According to SevenNet-l3i5 (machine-learned potential), YLuVAsO$_8$ (I$\bar{4}$m2, #119) has a shear modulus (Hill average) of 51.11 GPa, a Young's modulus (Hill average) of 135.4 GPa, an elastic constant C11 of 223.3 GPa, an elastic constant C12 of 47.97 GPa, an elastic constant C13 of 86.68 GPa and an elastic constant C33 of 291.7 GPa.

At the SevenNet-0+D3(BJ) (machine-learned potential) level, CaMgIn4O8 (Pm) (remark: doubtful: it relaxed to a cell whose proportions differ from the given one's by over 8%) shows a shear modulus (Hill average) of 36.65 GPa, a Young's modulus (Hill average) of 97.96 GPa, a highest zone-centre vibration of the computed cell of 625.3 cm⁻¹, a Poisson's ratio (Hill average) of 0.337, a longitudinal speed of sound in a polycrystal of 5.161 km/s and a transverse speed of sound in a polycrystal of 2.562 km/s.

At the rVV10 level, TiSb$_2$O$_6$F$_2$ (P$\bar{3}$, #147) shows a shear modulus (Hill average) of 13.34 GPa, a Young's modulus (Hill average) of 34.55 GPa, an elastic constant C11 of 60.38 GPa, an elastic constant C12 of 15.19 GPa and an elastic constant C13 of 17.68 GPa.

At the MACE-MPA-0 (machine-learned potential) level, LiCuHgSnS$_4$ (I$\bar{4}$, #82) shows a shear modulus (Hill average) of 18.23 GPa, a Young's modulus (Hill average) of 48.00 GPa, an elastic constant C11 of 58.98 GPa, an elastic constant C12 of 40.74 GPa, an elastic constant C13 of 35.51 GPa and an elastic constant C33 of 52.82 GPa.